Computed values

Formula  Space group  System  Functional  Remark  Surface energy [J/m²]
orthorhombic Ti3GaN  Cmcm  (130) facet  r²SCAN  -  1.99
monoclinic In3AlN4  Cm  (11-1) facet  r²SCAN  -  1.51
orthorhombic Cu2GeTeS2  Imm2  (112) facet  r2SCAN+rVV10  may be polar  0.59
monoclinic Zn2Sn2Sb3P  C2  (20-1) facet  r²SCAN  -  0.59
Y5MgIn3  P63/mcm  (10-12) surface  r²SCAN  -  1.12
β-strontium orthosilicate  P21/c  (100) facet  r²SCAN  -  0.97
tetragonal Mg2CdZn2Te5  I-4m2  (101) facet  r2SCAN+rVV10  -  0.49
orthorhombic TaWB  Cmcm  (150) facet  r²SCAN  -  3.59
hexagonal CaCd4O5  P-6m2  (11-20) facet  r²SCAN  -  0.88
Cd4Ge2O7(O3)  Imm2  (130) surface  r²SCAN  -  0.76
Sc2In4O9  P-3c1  (01-11) surface  r²SCAN  -  1.54
rhombohedral Mn4Fe3Al  R-3m  (02-21) facet  r²SCAN  -  1.81
tetragonal ScHf4TaGe4  P4/m  (110) facet  r²SCAN  -  1.76
tetragonal CuZn2InSe4  I-42m  (001) facet  r²SCAN  -  0.55
BaBiO3  Pm-3m  (100) surface  GGA-PBEsol  -  0.63
B8 barium oxide  -  (11-24) facet  r²SCAN  -  0.63
cubic VFe  Fd-3m  (100) facet  r²SCAN  -  2.50
monoclinic Sr2Ag3Al  Cm  (20-1) facet  r²SCAN  -  0.59
orthorhombic Er3Cu4Ge4  Immm  (114) facet  r²SCAN  -  1.45
orthorhombic BaCaF4  Cmc21  (061) facet  r2SCAN+rVV10  -  0.59
tetragonal Cu2AlBSe4  I-4  (102) facet  r²SCAN  -  0.45
monoclinic MgNiGe2O6  C2/c  (010) facet  r²SCAN  -  1.04
orthorhombic Li2SrBr4  Pnma  (100) facet  r²SCAN  -  0.21
SrTi2Nb2O6  P4/mmm  (100) surface  r²SCAN  -  1.31
cubic thallium dodecahydro-closo-dodecaborate (Tl2B12H12)  Fm-3  (111) facet  r2SCAN+rVV10  -  0.13
TiVW2  Immm  (010) surface  r²SCAN  -  2.86
cubic LuGa3  Pm-3m  (110) facet  r²SCAN  -  1.12
monoclinic Li5Mg2Ag5  C2/m  (31-3) facet  r²SCAN  -  0.74
BaSr3Zr4Se12  Pm  (001) surface  r²SCAN  -  0.42
tetragonal PbPr2Se4  I-42d  (112) facet  r2SCAN+rVV10  -  0.68
monoclinic Au2InTe3  Cc  (110) facet  r2SCAN+rVV10  -  0.37
monoclinic Zn2Te3O8  C2/c  (110) facet  r²SCAN  -  0.40